{"compound": "cubic W", "space_group": "Im-3m, #229", "system": "cadmium impurity atoms dissolved", "method": "r²SCAN", "remark": "this method missed its lab check on differences between solutes", "equilibrium activation energy of diffusion by vacancies, from its most stable site [eV]": 4.99}